Computed values

Crystal  Space group  System  Theory  Ionization potential [eV]
ordered Si0.5Ge0.5 (100)  Imm2, orthorhombic  3.9 Å film, hydrogen-capped  HSE06@PBE  5.41